First-principles data

HSEsol predicts that NbC$_{2}$ in P6/mmm has a calculated bandgap of 0.00 eV. HSE06 gives Al$_{2}$Ga$_{4}$N$_{5}$P in Cm a calculated bandgap of 1.01 eV. HSE12s predicts that WCoAs$_{2}$ in P6$_{3}$/mmc has a calculated bandgap of 0.00 eV. HSE06 predicts that PtCaS$_{3}$ in P6$_{3}$/mmc has a calculated bandgap of 1.09 eV.